{"compound": "Co6Pd", "space_group": "R-3m", "method": "PET-OMat-S (machine-learned potential)", "remark": "without LO-TO splitting", "top zone-centre optical mode [cm^-1]": 262}
{"compound": "Ga3Ni2Ru", "space_group": "P4/mmm", "method": "MACE-MPA-0 (machine-learned potential)", "remark": "without LO-TO splitting", "top zone-centre optical mode [cm^-1]": 205}